| Compound | Symmetry | System | Method | Remark | Substitution energy [eV] |
|---|---|---|---|---|---|
| cubic BaSi<sub>2</sub> | - | Tl-on-Si substitution, 1/32 substitution | HSE06 | doubtful: it includes the strain energy of another functional's geometry | 0.9 |
| Bi4Ge3O12 | I-43d | Se substituting for Bi, 1 in 8 | HSE06 | doubtful: it includes the strain energy of another functional's geometry | 5.2 |
| Zr<sub>3</sub>Hf<sub>4</sub>C<sub>2</sub>N<sub>5</sub> | Cm, monoclinic | B-on-C substitution (next to 3 Hf and 3 Zr), 1/6 substitution | HSE06 | doubtful: it includes the strain energy of another functional's geometry | 1.0 |
| Zn<sub>4</sub>CdO<sub>5</sub> | I-4m2, tetragonal | Ga-on-Zn substitution (site 1 of 2), 1/20 substitution | GGA-PBEsol | - | -1.0 |
| In<sub>5</sub>Ni<sub>2</sub>Zr | C2/m, monoclinic | Co-on-Ni substitution, 1/8 substitution | LDA | doubtful: it includes the strain energy of another functional's geometry | 0.5 |
| CdBa<sub>2</sub>Se<sub>2</sub>F<sub>2</sub> | P-4m2, tetragonal | O-on-F substitution (site 1 of 2), 1/8 substitution | r²SCAN | - | 3.6 |
| AgGaTe2 | I-42d | Be substituting for Ag, 1 in 8 | r²SCAN | doubtful | 0.8 |
| L21 AlCo<sub>2</sub>Mn | - | Pb-on-Mn substitution, 1/8 substitution | PET-OMat-S (machine-learned potential) | - | 2.6 |
| MnMoNbTa | P4mm, tetragonal | Fe-on-Mn substitution, 1/8 substitution | GGA-PBEsol | - | 0.1 |
| AlScLu<sub>2</sub>O<sub>6</sub> | C2/m, monoclinic | Ti-on-Sc substitution, 1/4 substitution | GGA-PBEsol | - | 1.9 |
| InMg<sub>2</sub>SrGe | I4mm, tetragonal | Ca-on-Mg substitution, 1/10 substitution | HSE06 | - | 0.3 |
| GaIn<sub>4</sub>P<sub>3</sub>Sb<sub>2</sub> | F222, orthorhombic | Bi-on-Sb substitution, 1/6 substitution | r²SCAN | - | 0.5 |
| Pt<sub>2</sub>Si<sub>3</sub> | P6<sub>3</sub>/mmc, hexagonal | Au-on-Si substitution (4-fold site), 1/18 substitution | MS-B86bl | doubtful: it includes the strain energy of another functional's geometry | 0.9 |
| SeS | P212121 | P substituting for S (site 2 of 2), 1 in 16 | rVV10 | - | 0.7 |
| Ru<sub>2</sub>CaSr<sub>3</sub>O<sub>9</sub> | P2<sub>1</sub>/c, monoclinic | Zr-on-Sr substitution (site 3 of 3), 1/12 substitution | GGA-PBEsol | not the ground state; doubtful: the cell isn't fully relaxed | -2.1 |
| Ga<sub>3</sub>In<sub>3</sub>P<sub>2</sub>Sb<sub>4</sub> | Cm, monoclinic | Cd-on-In substitution (site 1 of 3), 1/9 substitution | PET-OMAD-S (machine-learned potential) | - | 0.4 |
| pyrite-type SiN<sub>2</sub> | - | Cu-on-Si substitution, 1/8 substitution | LAK | doubtful: it includes the strain energy of another functional's geometry | 5.3 |
| Sn<sub>2</sub>Lu<sub>2</sub>O<sub>7</sub> | Fd-3m, cubic | Ca-on-Lu substitution, 1/8 substitution | MACE-MPA-0 (machine-learned potential) | - | 2.4 |
| Pd<sub>3</sub>Ge<sub>4</sub> | R-3m, rhombohedral | Cd-on-Pd substitution (next to 7 Ge and 1 Pd), 1/12 substitution | r²SCAN | - | 1.7 |
| Nb<sub>2</sub>Cu<sub>3</sub>O<sub>8</sub> | P-1, triclinic | Ge-on-Nb substitution, 1/4 substitution | r²SCAN | not the ground state | 5.5 |
| MnCaGe<sub>2</sub>O<sub>7</sub> | C2, monoclinic | vanadium-on-Ge substitution, 1/6 substitution | GGA-PBEsol | - | -2.8 |
| SnHgCu<sub>2</sub>SSe<sub>3</sub> | Cm, monoclinic | Ge-on-Sn substitution, 1/4 substitution | r²SCAN | - | 0.3 |
| antiperovskite SnSr<sub>3</sub>O | - | Si-on-Sn substitution, 1/7 substitution | PET-OMat-S (machine-learned potential) | - | 1.1 |
| Zn<sub>7</sub>NiCa<sub>2</sub> | C222, orthorhombic | Au-on-Zn substitution (site 2 of 5), 1/21 substitution | PET-OMat-S (machine-learned potential) | - | -0.5 |